Calculated properties

yttrium–titanium co-doped tetragonal HfO$_{2}$ (P42/nmc), on 12.5% and 6.25% of cation sites respectively, with 3.12% of O sites vacant as compensation, stress-free, one quasi-random Hf26Y4Ti2O62 cell | HSE06 on r2SCAN+rVV10 geometries (remark: not checked against measurements; the tetragonal cell is distorted, and is tetragonal only on average) | calculated bandgap energy (counting any defect levels) 4.9 eV
polar orthorhombic (Pca21) HfO2 with Y on 6.25% of the cation sites and compensating vacancies on 1.56% of the O sites, clamped to the polar phase's (111) plane at -3% biaxial strain, in its own lowest orientation, one quasi-random Hf30Y2O63 cell | r2SCAN+rVV10 (remark: not checked against measurements) | calculated bandgap energy (counting any defect levels) 4.5 eV